Simulation summary

* alpha-vanadia, (100) surface, 7.1 Å film: PBEsol VBM depth below vacuum 7.63 eV
* hexagonal Zr2PbC (P63/mmc), (11-20) surface, 8.4 Å film: r2SCAN mean distance to the closest neighbouring atom 2.442 Å, extent of the slab's atomic coordinates along the surface normal 7.065 Å, minimum distance between any two atoms 2.178 Å